Calculations on orthorhombic lanthanum nickel nitride (La2NiN2) in Fmmm with r2SCAN meta-GGA yield a lattice parameter a of 5.309 angstrom, a unit cell dimension b of 5.310 angstrom, a unit-cell parameter c of 12.06 angstrom, a D_calc of 7.123 g/cc, an average nearest-neighbor distance of 2.081 angstrom and a Ni–neighbour distance averaged over the 2 closest atoms of 1.875 angstrom.
Calculations on the K_{Cs} defect in tetragonal cesium zinc phosphide (CsZn4P3) in P4/mmm (1 in 4) with r2SCAN meta-GGA yield a lattice parameter a of 4.049 angstrom, a unit-cell parameter c of 10.31 angstrom, an average distance from the dopant site to its 20 nearest neighbors of 3.927 angstrom and a change in average atomic volume of -1.443 %.
Calculations on LiMnPO4 in Cmcm with DFT (PBEsol) (remark: not the ground state) yield a lattice parameter a of 5.570 angstrom, a unit cell dimension b of 8.340 angstrom and a unit-cell parameter c of 6.234 angstrom.
With r2SCAN meta-GGA, we obtain for hexagonal WSi2 in P6222 a lattice parameter a of 4.581 angstrom and a unit-cell parameter c of 6.613 angstrom. When it is measured, a = 4.614, c = 6.414 Å (hexagonal).
With HSE06 hybrid DFT, we obtain for the P_{N} defect (site 1 of 3) in triclinic NaC4N3 in P-1 (1 in 18) a lattice parameter a of 3.831 angstrom, a unit cell dimension b of 7.767 angstrom, a unit-cell parameter c of 9.429 angstrom, a mean shortest interatomic distance from the doping site of 1.543 angstrom and a change in average atomic volume of 2.033 %.
With r2SCAN meta-GGA, we obtain for Cd substituting for In in ZnInNO in Pmc21 (1 in 8) a lattice parameter a of 3.422 angstrom, a unit cell dimension b of 5.854 angstrom, a unit-cell parameter c of 5.469 angstrom, an average distance from the dopant site to its 4 nearest neighbors of 2.227 angstrom and a change in average atomic volume of 0.185 %.
With DFT (PBEsol), we obtain for the Al_{Si} defect in tetragonal erbium cobalt silicide (ErCo2Si2) in I4/mmm (25% Al) a lattice parameter a of 3.869 angstrom, a unit-cell parameter c of 9.702 angstrom, an average distance from the dopant site to its 5 nearest neighbors of 2.366 angstrom and a change in average atomic volume of 3.081 %.
Calculations on the Al_{Zn} defect in trigonal Cd2ZnSSe2 in P3m1 (1 in 4) with r2SCAN meta-GGA yield a lattice parameter a of 4.182 angstrom, a unit-cell parameter c of 10.32 angstrom, an average distance from the dopant site to its 4 nearest neighbors of 2.429 angstrom and a change in average atomic volume of 1.845 %.
Calculations on the I_{Te} defect (site 5 of 5) in monoclinic Bi2Sb2STe5 in Cm (1 in 15) with r2SCAN+D3(BJ) yield a lattice parameter a of 7.591 angstrom, a unit cell dimension b of 4.277 angstrom, a unit-cell parameter c of 20.17 angstrom, an average distance from the dopant site to its 3 nearest neighbors of 3.207 angstrom and a change in average atomic volume of 1.079 %.
With r2SCAN meta-GGA, we obtain for Mo substituting for Ti in L12 TiAl3 in Pm-3m (1 in 8) a lattice parameter a of 3.949 angstrom, an average distance from the dopant site to its 12 nearest neighbors of 2.787 angstrom and a change in average atomic volume of -0.524 %.
With r2SCAN meta-GGA, we obtain for trigonal scandium carbide (Sc3C2) in P-3m1 a lattice parameter a of 3.366 angstrom and a unit-cell parameter c of 8.484 angstrom.
With r2SCAN meta-GGA, we obtain for the Pd_{Cu} defect in rhombohedral Ba-Ni-Cu compound BaNiCu2 in R-3m (1 in 16) a lattice parameter a of 4.191 angstrom, a unit-cell parameter c of 16.32 angstrom, an average distance from the dopant site to its 6 nearest neighbors of 2.530 angstrom and a change in average atomic volume of 0.562 %.